Compound & Symmetry & System & Functional & Remark & Result \\
\hline
InP & F-43m, No. 216 & ordered substitutional alloy with Al occupying 1/8 of the In sites, neutral In7AlP8 cell of symmetry F-43m, in tension along [111], other stresses relaxed & r2SCAN meta-GGA & - & ΔV/V0 at 1% tensile strain 0.6 %; ΔV/V0 at 2.5% tensile strain 1.4 %; ΔV/V0 at 5% tensile strain 2.9 %; ΔV/V0 at 7.5% tensile strain 4.5 %; ΔV/V0 at 10% tensile strain 6.3 %; ΔV/V0 at 12.5% tensile strain 8.3 % \\
O_i near the m-HfO2(001)/a-SiO2 interface & - & 0.1 Å into the monoclinic HfO2 from interface 1, bonded to 1 O at charge +2, bonded to 2 Si at charge -2 & HSE06 hybrid DFT & one site in one model; includes a wider rearrangement of the stack; the defect moves or rebonds away from this site; not converged with the cell's size; its depth differs with its charge; this method missed its lab check; includes rebonding & ΔQ (+2/-1) 28.2 amu^½ Å \\
α-Al2O3 & - & C_Al-Mg_Al associate, charge +3, C1 symmetry & RPBE at r2SCAN's lattice & the ground state's spin is unsure & ⟨d(C–O)⟩ over 3 O neighbors of the defect C 1.303 Å \\
amorphous Ga-Zn-O with Ga:Zn = 1:5 & - & Ga atom (neighbours O at 1.85, 1.86 and 1.88 Å; nearest metal Zn at 2.89 Å; 1.75 Å from the defect) with the most spin in its sphere at an O vacancy with one H 2.4 Å away (charge 0; as H on metal; the missing O was bonded to 1 Ga and 3 Zn; the metals nearest to the vacant site are Ga at 1.7 Å, Zn at 2.1 Å, Zn at 2.1 Å, Zn at 2.5 Å and Ga at 3.2 Å) & r2SCAN meta-GGA & not checked against measurements; a learned potential made the glass; this method's Ga and In couplings were 30 to 70% too small in two measured radicals; the isotropic part lacks core polarization; this form is never the stable one in HSE06 & A_iso(⁶⁹Ga) 2161 MHz; smallest-magnitude principal value of the ⁶⁹Ga hyperfine tensor 2087 MHz; principal ⁶⁹Ga hyperfine coupling constant of intermediate magnitude 2089 MHz; principal value of A(⁶⁹Ga) with the largest magnitude 2308 MHz \\
amorphous In-Zn-O with In:Zn = 1:2 & - & Zn atom (bonded to 5 O; 3.90 Å from the defect) at an O vacancy holding one H (charge -1; as H on metal; the missing O was bonded to 4 Zn; nearest metals Zn at 1.7 Å, Zn at 1.7 Å, Zn at 1.9 Å, Zn at 2.3 Å and Zn at 3.2 Å) & LAK on r2SCAN geometries & such values missed their lab check; a learned potential made the glass; it may ionize in a larger cell; metals trap two of the electrons, and in HSE06 such forms are almost never as stable as charge +1 & ⁶⁷Zn quadrupole coupling constant (C_Q) 14.0 MHz \\
MgZnO2 (Pmc2₁) with 6.25% W substitution for Zn (1.3×10²¹ cm⁻³) & - & ordered alloy, periodic array of neutral dopants, at the undoped r2SCAN lattice, site symmetry 1, no spin-orbit coupling & TASK on r2SCAN geometries & not checked against measurements; another form is close in energy, and other methods may prefer it & total magnetization per dopant atom 2 μ_B; local magnetic moment of W 1.54 μ_B; magnetization on the sites adjacent to W 0.03 μ_B \\
reaction Zr(N(CH3)2)(Cp)* → Zr(Cp)* + N(CH3)2* on Al-terminated D023-ZrAl3(110) & - & - & rev-vdW-DF2 & this method puts whole depositions too far uphill & energy change of the surface reaction, each species adsorbed on its own -0.37 eV \\
aqueous-phase rupture of the Si–O linkage by H2O in zirconium silicate modeled as the cluster SiF3-OZr(OH)3 & - & 3 further explicit waters, in pure water, associative path & ωB97M-V/SMD//B3LYP-D4 & this method missed its lab check; the metal has fewer neighbors than in many solids, so may react far more easily than its film; the metal may hold too few waters; forms with a further bridge, which can be much lower, were left out & ΔE‡_elec(gas) contribution to ΔG‡ (25 °C) -23.8 kJ/mol; contribution of implicit solvation to the free energy of activation at 25 °C 72.5 kJ/mol; zero-point component ΔE_ZPE of the Gibbs activation energy at 25 °C -5.8 kJ/mol; ΔH_therm contribution to ΔG‡(25 °C) -5.4 kJ/mol; −TΔS‡ at 25 °C 11.1 kJ/mol \\
reaction Ir(C2H4)2(acac)* → Ir(C2H4)2* + acac* on Ir(111) precovered with 7.4 O per nm² & - & 1.61 nm² cell, acac: acetylacetonate & harmonic transition-state theory on RPBE//rev-vdW-DF2 & may be too fast, as any rise to the separated fragments isn't counted & log10 γ (reaction probability per gas-phase collision with the surface, no blocking by the layer, 300 °C) -26.3 \\
Ni2Al3 & P-3m1 & interstitial W next to a vacancy of Ni, in a hole beside the vacant site & r2SCAN meta-GGA & not checked against measurements & formation energy relative to the W_Ni substitution -0.62 eV; defect formation energy relative to the lowest-energy W site at the Ni-rich limit where a native defect becomes spontaneous 1.37 eV; defect formation energy relative to the lowest-energy W site at the Al-rich limit where a native defect becomes spontaneous 0.38 eV; formation energy relative to the most stable W site, at the midpoint of the chemical potential range 0.88 eV \\
GaInZnO4 & R3m, No. 160 & B_In center, ordered model, charge +3, 1 unpaired electron, B relaxed off the site, no free-carrier scattering, averaged over directions & r2SCAN + T-matrix and Boltzmann transport & this method missed its lab check on dopants that give free carriers; the defect's scattering is probably a little low; leaves out scattering by the defect's spin or reorientation; the real, disordered material conducts heat much less well & lattice thermal conductivity (LTC) with 1 × 10^17 defects/cm^3 at T = 300 K 24.0 W/m-K; κ_lat(300 K) at a defect concentration of 1×10¹⁸ cm⁻³ 23.7 W/m-K; lattice thermal conductivity κl (300 K, 1e19 defects/cm³) 22.0 W/m-K; lattice thermal conductivity κL (300 K, 1e20 defects/cm³) 14.7 W/m-K; κph (T = 300 K, n_def = 1 × 10²¹ cm⁻³) 6.26 W/m-K \\
amorphous In-Ga-Zn oxide (In:Ga:Zn = 2:3:1) & - & O atom (bonded to 1 In and 2 Ga; 2.82 Å from the defect) at interstitial H (charge +1; as a hydroxyl; nearest metals Ga at 2.5 Å, Ga at 2.6 Å, Ga at 2.6 Å, Zn at 2.7 Å and In at 2.8 Å) & r2SCAN meta-GGA & not checked against measurements; a learned potential made the glass; without the cell's charged background, about 0.2 eV higher per unit of positive charge; with the core hole its sign may differ & initial-state O 1s core-level binding energy shift relative to the O average in the defect-free film 0.41 eV; initial-state chemical shift of the O 1s XPS binding energy from the same atom's defect-free value 0.10 eV \\
Si(111) with a single bromine atom chemisorbed on each first-layer silicon atom & - & etch step (*Si)3SiBr + HF(g) → (*Si)2SiBrF + *SiH (HF breaking the Si-Si back bond), 1.15 nm² cell & r2SCAN+rVV10 & this method missed its lab check on barriers; a higher saddle may lie on the way; other bonds change too; the product probably lies well above its usual form & Ea (reverse) 1.58 eV \\
α-cristobalite SiO2(101) with a single-silanol density of 4.9 nm⁻² & - & band of the Si-O stretch of O bonded to Ge and Si (mixed with the Ge-O stretch of O bonded to Ge and Si; one mode per cell) at the reacting site after the step Ge-O-H* + Hf(NMe2)4 → Ge-O-Hf(NMe2)3* + HNMe2 (earlier: GeCl4 binds at O-H and loses Cl as HCl, then H2O replaces the grafted group's Cl with OH, releasing HCl (three times)), 1.6 nm² cell & DFT (PBEsol) & such values missed their lab check in r2SCAN+rVV10; the product may have lower forms & harmonic wavenumber 1066 cm-1 \\
a Ge dangling bond (backed by three Si) near the interface of SiO2 on relaxed Si0.75Ge0.25(001) & - & 0.5 Å into the Si0.75Ge0.25 from interface 2, total charge 0, reaction: Ge• + HF → Ge-F + H & HISS + transition-state theory with a kT/h prefactor & one path at one site in one model; the released atom ends up bonded, not free; the products have a lower arrangement; not checked against measurements & base-10 logarithm of the reverse rate constant (s⁻¹) including zero-point energy at 125 °C -5.2; base-10 logarithm of the reverse rate constant (s⁻¹) including zero-point energy at 400 °C 2.4 \\
amorphous In-Zn-O with In:Zn = 5:1 & - & O atom (bonded to 4 In; 2.78 Å from the defect) at an O vacancy (charge 0; the missing O was bonded to 3 In; nearest metals In at 1.6 Å, In at 1.9 Å, In at 2.1 Å, In at 3.6 Å and In at 3.6 Å) & LAK on r2SCAN geometries & such values missed their lab check; a learned potential made the glass; the sign means little, as η is near 1 & ¹⁷O quadrupolar coupling constant C_Q -2.21 MHz \\
Zn2SiO4 in the amorphous state & - & reaction Zn-O + NH3 → Zn-NH2 + H-O of one molecule with one Zn-O bond, at one 1.98 Å bond picked as typical, with the attacked Zn bonded to 4 O, and the leaving O to 1 Si and 2 Zn at angles of 100° and 121° to the bond, in the product & r2SCAN+rVV10 & a learned potential made the glass; other bonds change too; the attacked bond doesn't fully break & net Bader charge of the zinc atom under attack 1.33 e; Bader charge q(O) of the leaving atom -1.49 e; Bader charge on the N atom of the molecule -1.30 e; Bader charge of the transferred hydrogen 0.67 e \\
intermediate in aqueous HCl cleavage of the Mo-N bond of MoO2(OH)-NHMoO2OH, a cluster model of an oxidised Mo nitride surface & - & 3 further explicit waters, etchant at 1 mol/L, its parts already together, a path on which the metal first binds the new group; at this point: with the bond whole and a new group other than water on the metal & B3LYP-D4/C-PCM & - & internuclear distance of the scissile Mo–N bond to the leaving group 2.158 Å; Mo–Cl distance to the incoming group 2.359 Å; angle θ between the newly formed bond and the bond to the leaving group (LG) 156 deg \\
wurtzite AlN & P63mc & Pd on Al's site, charge +2, spin 1/2, about Cs symmetry, nucleus: N with 3 Al at 1.94 to 1.96 Å and 1 Pd at 1.96 Å, 1.96 Å from the atom with the most spin & HSE06 hybrid DFT & - & isotropic ¹⁴N hfcc 1.22 MHz; nitrogen-14 anisotropic hyperfine parameter (A∥ − a)/2 3.35 MHz; ¹⁴N nuclear quadrupole coupling constant 6.13 MHz; EFG asymmetry (Vxx − Vyy)/Vzz 0.06; atomic spin population (Voronoi partitioning) 0.042 electrons; PAW-sphere s spin population of the atom 0.001 electrons \\
free-standing α-PbO2-type (Pbcn) GeO2(110) slab with 4 cation layers & - & indexed on a 4.3 × 5.3 × 4.8 Å cell, with 2 H2O taken up on each face per 33 Å² cell & one-shot HSE06 on r2SCAN+rVV10 orbitals and geometries & not checked against measurements; sensitive to the arrangement of H; the k-mesh can miss a band edge & mean electron affinity χ of the two faces, referenced to the bulk conduction band minimum 4.67 eV \\
antimony-doped Zn2SnO4 (P4122) with Sb substituting on 3.12% of Zn sites (7.7×10²⁰ cm⁻³) & - & periodic array of neutral dopants, site beside 4 O, at the undoped r2SCAN lattice, site symmetry 2, no spin-orbit coupling & LAK on r2SCAN geometries & not checked against measurements & rigid-band Fermi level above the CBM of the pristine host at the same electron density 0.945 eV; N(EF) of the undoped host with rigid bands filled to the same electron concentration 1.5e+21 per eV per cm³ \\
*HCHO → *HCO + *H on CO*-precovered Rh(111), 9.9 CO* nm⁻² & - & 1.01 nm² cell & harmonic transition-state theory on RPBE//rev-vdW-DF2 & the barrier may be too high, as the path starts above the reactants' lowest state; any barrier to entering the layer is left out & log10 γ (reaction probability per gas-phase collision with the surface, no blocking by the layer, 300 °C) -12.9 \\
gaseous WCl5(py) & - & name: pentachloro(pyridine)tungsten & ωB97M-V//ωB97X-D3(BJ) & - & W 5d contribution to the orbital from which the electron is removed in vertical ionisation 64 %; Cl 3p contribution to the orbital from which the electron is removed in vertical ionisation 33 %; root-mean-square radius of the orbital emptied on vertical ionisation 1.8 Å \\
amorphous In-Zn-O with In:Zn = 1:3 & - & H atom (neighbours Zn at 1.59 Å (which has 3 O), Zn at 1.72 Å (3 O); nearest O at 2.42 and 2.46 Å) at interstitial H (charge -1; as H on metal; nearest metals Zn at 1.6 Å, Zn at 1.7 Å, In at 3.0 Å, Zn at 3.0 Å and In at 3.1 Å) & LAK on r2SCAN geometries & such values missed their lab check, which had only other elements; a learned potential made the glass; the structure isn't a minimum in HSE06; usually not the lowest form at this charge; the sign means little, as η is near 1 & nuclear quadrupole coupling constant C_Q of ²H 0.050 MHz; electric-field-gradient (EFG) asymmetry η 0.92 \\
wurtzite GaN & - & In_Ga-H_i associate, net spin 1 μB at charge 0 and 0 μB at charge -1, in a metastable form at charge 0 & r2SCAN meta-GGA & one charge is never the lowest (negative U); the pair isn't bound at some charges; such barriers missed their lab check, and real ones can be far lower & height of the crossing point above the initial-state minimum in the configuration coordinate diagram, electron capture at q = 0 0.01 eV; Marcus-theory energy barrier to electron capture, initial charge 0 0.02 eV; hole capture barrier from Marcus theory (initial charge state -1) 0.14 eV \\
interstitial Mo in amorphous ZrSiO4 & - & charge +2, Fermi level at mid-gap, mean over cells' lowest sites & PBEsol on r2SCAN geometries & not checked against measurements; a learned potential made the glass; this method may prefer other sites & formation energy in the Mo-rich limit (bulk Mo reference) 2.03 eV; dissolution energy with respect to a free Mo atom -5.09 eV \\
bixbyite In2O3 & - & N_O-Ti_In associate, charge +2, on the In site with 6 O at 2.13 to 2.23 Å, atom: Ti with 1 N at 1.93 Å and 5 O at 1.98 to 2.06 Å, part of the defect & r2SCAN meta-GGA & - & ground-state partial charge on titanium from Bader analysis 2.20 e \\
substitutional Cu at the Ru site of the Σ5 (210)[001] symmetric tilt grain boundary in CsCl-type RuAl & - & one solute atom per 1.19 nm² & RPBE & not checked against measurements & free-surface minus interface segregation energy per solute atom (Rice-Wang, negative = embrittling), with the most stable site on either fracture surface -0.49 eV \\
2H-WS2 & - & Ta_W-H_i associate, 2H polytype, at the measured lattice, charge 0, atom: W with 1 H at 1.83 Å and 6 S at 2.39 to 2.44 Å, 1.8 Å from the defect & PBEsol ΔSCF on r2SCAN geometries & such values missed their lab check, which had only other elements & W 4f core-level shift relative to the perfect crystal 0.32 eV \\
Ga2O3 in the amorphous state & - & O atom (neighbours Ga at 1.84 Å (which has 3 O), Ga at 1.88 Å (5 O), Ga at 1.98 Å (3 O); 2.39 Å from the defect) at an O vacancy with one H 3.4 Å away (charge 0; as H on metal; the missing O was bonded to 3 Ga; the metals nearest to the vacant site are Ga at 2.2 Å, Ga at 2.4 Å, Ga at 2.6 Å, Ga at 3.1 Å and Ga at 3.3 Å) & HSE06 on r2SCAN geometries & a learned potential made the glass; this form is never the stable one in HSE06 & integrated s spin density within the atom's PAW sphere 0.010 electrons; p spin population ρp inside the atom's PAW sphere 0.048 electrons \\
Ag adatom on a freestanding InSe monolayer & - & - & HSE06 hybrid DFT & such sites, shapes and spins missed their lab check & h_Ag above the outer atomic plane (q = 0) 1.62 Å; QB(Ag) at q = 0 0.32 e; total spin magnetization for charge state -1 0.0 μ_B; minimum Ag–Se distance for defect charge -1 2.44 Å; QB(Ag) at q = -1 0.20 e \\
gaseous P(NH2)(OtBu)2⁺ & - & doublet, cation of: aminobis(tert-butoxy)phosphine & ωB97X-D3(BJ) & - & zero-point vibrational energy 7.681 eV \\